Simulation summary

HSE06 run on trigonal CoGe4Ni4Ru2 (P3m1) (remark: doubtful: it includes the strain energy of another functional's geometry) finished: formation enthalpy = -0.1 eV atom⁻¹
HSE06 run on tetragonal AgAuHf (I4mm) (remark: without LO-TO splitting) finished: maximum zone-center phonon frequency (no LO-TO splitting) = 168 1/cm
MACE-MPA-0 (machine-learned potential) run on Mo2RhPt (Cmmm) finished: Hill-averaged shear modulus GH = 151.7 GPa, polycrystalline Young's modulus (Hill) = 386.7 GPa, polycrystalline Poisson's ratio ν (Hill average) = 0.275, longitudinal wave speed cL in a polycrystal = 6.024 km/s, polycrystalline transverse sound velocity = 3.358 km/s, ΘD (elastic) = 450.2 K
r²SCAN run on tetragonal B2MgNi2 (I4/mmm) finished: density of states N(E) averaged over approximately EF ± 0.2 eV = 0.516 states/eV per atom, Hill-averaged shear modulus GH = 93.68 GPa, polycrystalline Young's modulus (Hill) = 242.2 GPa, second-order elastic constant C11 = 274.8 GPa, second-order elastic constant C12 = 163.8 GPa, second-order elastic constant C13 = 135.6 GPa
PBEsol+SOC run on hexagonal BaPdSb (P6_3/mmc) (remark: doubtful: it includes the strain energy of another functional's geometry) finished: formation enthalpy = -0.9 eV atom⁻¹
MACE-MPA-0 (machine-learned potential) run on InAlBP3 (Imm2) finished: Hill-averaged shear modulus GH = 32.65 GPa, polycrystalline Young's modulus (Hill) = 86.57 GPa, polycrystalline Poisson's ratio ν (Hill average) = 0.326, empirical-model Hv = 4.930 GPa, longitudinal wave speed cL in a polycrystal = 5.964 km/s, polycrystalline transverse sound velocity = 3.033 km/s
r²SCAN run on cubic AlNiTcTi (F-43m) finished: density of states N(E) averaged over approximately EF ± 0.2 eV = 0.117 states/eV per atom, Hill-averaged shear modulus GH = 108.1 GPa, polycrystalline Young's modulus (Hill) = 274.0 GPa, second-order elastic constant C11 = 345.5 GPa, second-order elastic constant C12 = 121.4 GPa, second-order elastic constant C44 = 105.5 GPa
r2SCAN+D3(BJ) run on C3H3FN2O3 (P21/m) finished: Hill-averaged shear modulus GH = 3.91 GPa, polycrystalline Young's modulus (Hill) = 10.42 GPa, polycrystalline Poisson's ratio ν (Hill average) = 0.334